{"formula": "Cd5 S4 Se2 Te2 Zn3", "sg": "Cm", "xc": "r2SCAN", "hole eff. mass (directional harmonic avg.) [m_e]": 0.319, "enthalpy of mixing ΔH_mix from the Pm end members Cd₄S₂SeTe and Zn₄S₂SeTe [meV per atom]": 9.176}
{"formula": "ordered InSe₀.₇₅S₀.₂₅", "sg": "C2/m", "case": "2D sheet, 1L", "xc": "r2SCAN+D3(BJ)", "mean nearest-neighbor separation [Å]": 2.600, "separation of the outermost nuclei along the surface normal [Å]": 5.379, "lattice parameter a [Å]": 3.978, "b lattice parameter [Å]": 6.884}
{"formula": "ordered Ge₀.₂₅Si₀.₇₅O₂", "sg": "Cmmm", "xc": "r2SCAN", "lattice parameter a [Å]": 5.972, "b lattice parameter [Å]": 6.018, "c-axis length [Å]": 5.454}
{"formula": "Hg1 Na1", "case": "slab model of the (001) surface, roughly 8 Å in thickness, outermost Hg sites occupied by Ga", "xc": "LDA", "computed energy band gap [eV]": 0.0}
{"formula": "VTaMoNbO8", "sg": "Cmm2", "xc": "PBE", "remark": "doubtful", "net magnetic moment μ [μB/atom]": 0.2}
{"formula": "Ce1 Hf3 O8", "sg": "Pm-3m", "xc": "HSEsol", "remark": "doubtful: it includes the strain energy of another functional's geometry", "enthalpy of mixing ΔH_mix from the Fm-3m end members CeO₂ and HfO₂ [meV per atom]": 48.00}
{"formula": "ordered In₀.₅Al₀.₅N", "sg": "R-3m", "case": "(10-10)-oriented surface, 4.5 Å thick film", "xc": "HSE06", "vacuum work function [eV]": 5.0}
{"formula": "Br1 C2 I1 Y2", "case": "tellurium atom occupying a bromine lattice site in a sheet, site fraction 1/4", "xc": "PBE", "substitutional energy [eV]": 1.6}